DFT results

GGA-PBEsol gives YSc4Ni5 (P4/mmm) a mean atomic volume of 15.8 Å³ per atom.

r²SCAN predicts that iridium incorporated on the cobalt sublattice in tetragonal MnCoGa2 (P4/mmm, tetragonal) (1 in 8) (remark: doubtful) has a lattice parameter a of 2.817 Å, a cell parameter along the c axis of 6.542 Å, a mean dopant-site bond length (CN = 12) of 2.639 Å and a change in average atomic volume of 1.464 %.

r²SCAN predicts that a neutral palladium-on-iron antisite in tetragonal FePtPd2 (P4/mmm, tetragonal) (32-atom cell) has a density of electronic states g(E) within roughly 0.4 eV on either side of the Fermi level of 0.766 states/eV per atom, a spin polarization P close to the Fermi level of -33.03 %, a total spin moment ms of the cell of 32.58 μ_B and a highest spin magnetic moment among all atomic sites of 3.507 μ_B.

LDA gives tetragonal Tl2MnBr4Cl2 (I4/mmm, tetragonal) a heat of formation of -1.00 eV atom⁻¹.

rev-vdW-DF2 predicts that PbGeSe3 (P2/m) (remark: doubtful: the cell and its end members may not have kept one structure) has a mixing enthalpy with respect to R-3m Ge2Se3 and R-3m Pb2Se3 of 57.55 meV/atom.

HSEsol gives triclinic Na3Cu3P2Se7S (P1, triclinic) a calculated band-gap energy of 2.09 eV.

HSE gives a neutral Rh vacancy (site 1 of 4) in Nb2Rh9Zn (P4/mmm) (48-atom cell, from the pure elements) (remark: doubtful: it includes the strain energy of another functional's geometry) a formation energy of 2.46 eV.

EAM (force field) predicts that tetragonal MoW2Pt12 (I4/m, tetragonal) has a Voigt–Reuss–Hill shear modulus of 41.21 GPa, an aggregate Young's modulus Y (VRH) of 116.6 GPa, a second-order elastic constant C11 of 275.2 GPa, a second-order elastic constant C12 of 201.9 GPa, a second-order elastic constant C13 of 210.4 GPa and a second-order elastic constant C33 of 255.3 GPa.

PET-MAD-S 1.6 (machine-learned potential) predicts that cadmium incorporated on the gold sublattice (next to 10 Au and 2 Sc) in hexagonal ScAu5 (P-62m, hexagonal) (1 in 30) has an energy of substitution of -0.38 eV.

HSE06+D3 predicts that a two-dimensional crystal of hexagonal Ga2TeSe (P6_3mc, hexagonal) (3 layers) has a cleavage energy Ecl of 0.20 J/m².

SG4 predicts that the (11-20) NiAs-type niobium(II) sulfide surface (P6_3/mmc, hexagonal) (6.5 Å film) has a workfunction of 3.87 eV.

r2SCAN+D3(BJ)-ATM predicts that a neutral indium-on-scandium antisite (site 2 of 2) in monoclinic Sc3In3Ga2N8 (C2/m, monoclinic) (48-atom cell, from the pure elements) has a formation energy of 4.49 eV.

N12-SX predicts that the (11-20) rhombohedral K4CdBi2 surface (R-3m, rhombohedral) (9.1 Å film) has an IP of 2.96 eV.

PET-OMat-S (machine-learned potential) gives cobalt incorporated on the chromium sublattice (site 2 of 2) in hexagonal Cr4AuGeC2 (P-6m2, hexagonal) (1 in 16) an energy of substitution of 0.48 eV.

r²SCAN gives monoclinic Sc3ZrO6 (P2_1/m, monoclinic) a mean atomic volume of 11.1 Å³ per atom.

r²SCAN predicts that RhCu2Al3 (P-3m1) has a mean atomic volume of 13.0 Å³ per atom.